Calculated properties

| compound | system | method | ⁴⁷Ti Fermi contact term a<sub>iso</sub> [MHz] | anisotropic HFCC b(⁴⁷Ti) in A∥ = A<sub>iso</sub> + 2b [MHz] | quadrupole coupling constant eQV_zz/h for titanium-47 [MHz] | N↑ − N↓ in the atom's Voronoi cell [electrons] |
|---|---|---|---|---|---|---|
| anatase (titanium dioxide) | germanium incorporated on the titanium sublattice (Ge<sub>Ti</sub>), charge +1, spin 1/2, about Cs symmetry, nucleus: Ti with 6 O at 1.83 to 2.09 Å, 2.09 Å from the atom with the most spin | DD-PBE0 on HSE06 geometries | 2.58 | -0.18 | 22.0 | -0.022 |